Computed values

Ag2MnPdCl6 in R3
functional: r2SCAN+U
calculated bandgap: 1.06 eV

La2Pt4In3Ge in P-4m2
functional: r²SCAN
bare plasma frequency ωpl: 4.09 eV
RMS Fermi velocity: 4.97 ×10⁵ m/s
resistivity–mean free path product (ρλ): 15.3 ×10⁻¹⁶ Ω m²
smallest intraband plasma frequency: 2.88 eV
largest intraband plasma frequency: 4.57 eV
ρ × λ (best axis): 12.0 ×10⁻¹⁶ Ω m²

Rb2SnBr5Cl in I4mm
functional: r2SCAN+rVV10
normalized first moment of the occupied Br 4p projected density of states about the VBM: -1.37 eV
Cl 3p electron count per atom (filled states): 5.5
normalized first moment of the occupied Cl 3p projected density of states about the VBM: -1.87 eV

RbK2GdNb2O8 in P-3m1
functional: r²SCAN
Rb 4p electron count per atom (filled states): 6.0
normalized first moment of the occupied Rb 4p projected density of states about the VBM: -8.52 eV
K 3p electron count per atom (filled states): 6.0
normalized first moment of the occupied K 3p projected density of states about the VBM: -11.59 eV
Gd 5d electron count per atom (filled states): 1.2
normalized first moment of the occupied Gd 5d projected density of states about the VBM: -2.28 eV

In8Sn3 in C2/m
functional: r²SCAN
450 nm reflectance: 87 %
550 nm reflectance: 86 %
633 nm reflectance: 85 %
650 nm reflectance: 85 %

YNiRhGa2 in I-4m2
functional: r²SCAN
unscreened Drude plasma frequency ħω_p: 4.81 eV
lowest bare plasma energy over all polarisations: 4.05 eV
lowest-energy plasmon: 14.39 eV
plasmonic quality factor −ε1/ε2 at 633 nm: 0.34
percentage of solar radiation absorbed by an opaque slab: 38 %
visible transmittance T_vis at a film thickness of 10 nm: 31 %

Ba2MgRe2N6 in R-3m
functional: r²SCAN
electric field gradient Vzz at N: 7.26 ×10²¹ V/m²
N-site field-gradient asymmetry parameter: 0.29
N NQCC (absolute value): 3.59 MHz
maximum nitrogen nuclear quadrupole resonance (NQR) frequency: 2.95 MHz

Ca2Ir3Ge5 in Ibam
functional: r²SCAN
bare plasma frequency ωpl: 2.72 eV
RMS Fermi velocity: 3.95 ×10⁵ m/s
resistivity–mean free path product (ρλ): 27.9 ×10⁻¹⁶ Ω m²
smallest intraband plasma frequency: 2.59 eV
largest intraband plasma frequency: 2.94 eV
ρ × λ (best axis): 24.3 ×10⁻¹⁶ Ω m²